Q: What does r2SCAN+rVV10 give for a Cl atom (in Cl4Ta; bonded to Ta, and to 2 Mo of the surface; one of 2 alike) of the adsorbed product of the step TaCl5 → TaCl4* + Cl* on bare Mo(110) (coverage 0.89 per nm²) (remark: the product may have lower forms)?
A: The d_Cl-Ta is 2.54 angstrom, the shortest adsorbate–surface Cl–Mo distance is 2.58 angstrom, the maximum Cl–Mo bond distance to the substrate is 2.81 angstrom and the z − z(top heavy atom of the adsorbate-free surface) is 2.4 angstrom.

Q: What does r2SCAN+rVV10 give for a Cl atom (bonded to Ta; accepting an H bond from N; one of 5 alike) of intact adsorbed TaCl5 on amorphous Si3N4 with 4.3 NH2 and 4.3 NH per nm² (coverage 0.86 per nm²) (remark: one small patch, and a learned potential made the glass; the surface is metastable, as it has a lower form; a bond of the surface opens)?
A: The d_Cl-Ta is 2.45 angstrom, the H···A contact length of the accepted hydrogen bond (D = N) is 2.17 angstrom and the z − z(top heavy atom of the adsorbate-free surface) is 1.0 angstrom.

Task: estimate the r2SCAN+rVV10 result for a Cl atom (bonded to Ta, and to Rh of the surface; one of 2 alike) of intact adsorbed TaCl5 on bare Rh(111) (coverage 1.01 per nm²).
Answer: d_Cl-Ta 2.39 angstrom, interatomic distance of the Cl-Rh bond (adsorbate to substrate) 2.39 angstrom and z − z(top heavy atom of the adsorbate-free surface) 2.5 angstrom

Q: What does r2SCAN+rVV10 give for a Cl atom (bonded to Ta, and to 2 Ru of the surface; one of 2 alike) of intact adsorbed TaCl5 on clean Ru(0001) surface (surface coverage 0.99 nm⁻²)?
A: The d_Cl-Ta is 2.60 angstrom, the shortest adsorbate–surface Cl–Ru distance is 2.51 angstrom, the maximum Cl–Ru bond distance to the substrate is 2.58 angstrom and the z − z(top heavy atom of the adsorbate-free surface) is 2.2 angstrom.

Q: What does r2SCAN+rVV10 give for a Cl atom (in Cl4Ta; bonded to Ta) of reacted TaCl5 (split into Cl4Ta (on Si and Ti) and Cl (on Ti)) on clean (001)-oriented C54 TiSi₂ surface (surface coverage 0.64 nm⁻²) (remark: the thin slab distorts; the surface is metastable, as it has a lower form; other products may be lower)?
A: The d_Cl-Ta is 2.49 angstrom and the z − z(top heavy atom of the adsorbate-free surface) is 2.5 angstrom.

Q: What does r2SCAN+rVV10 give for a Cl atom (bonded to Ta of the surface) of reacted ClF3 (split into Cl (on Ta) and 3 × F (on Ta)) on bare cubic TaN(100), distorted (coverage 0.65 per nm²) (remark: the thin slab distorts; the surface is metastable, as it has a lower form; other products may be lower)?
A: The interatomic distance of the Cl-Ta bond (adsorbate to substrate) is 2.38 angstrom and the z − z(top heavy atom of the adsorbate-free surface) is 1.8 angstrom.

Q: What does r2SCAN+rVV10 give for a Cl atom (bonded to Ta, and to Ga of the surface) of intact adsorbed TaCl5 on bare amorphous InGaZnO₄ substrate (surface coverage 0.86 nm⁻²) (remark: one small patch, and a learned potential made the glass; partly dissociated, with a bond stretched by over 18%; a bond of the surface opens)?
A: The d_Cl-Ta is 2.76 angstrom, the interatomic distance of the Cl-Ga bond (adsorbate to substrate) is 2.21 angstrom and the z − z(top heavy atom of the adsorbate-free surface) is 0.7 angstrom.

Task: estimate the r2SCAN+rVV10 result for a Cl atom (bonded to Ta, and to Ir of the surface; one of 2 alike) of intact adsorbed TaCl5 on Ir(111) with one fcc-bound O atom per four top-layer Ir atoms (2×2 periodicity) (surface coverage 0.98 nm⁻²) (remark: at best metastable, as a reacted form is lower; a bond of the surface opens).
Answer: d_Cl-Ta 2.61 angstrom, interatomic distance of the Cl-Ir bond (adsorbate to substrate) 2.37 angstrom and z − z(top heavy atom of the adsorbate-free surface) 1.2 angstrom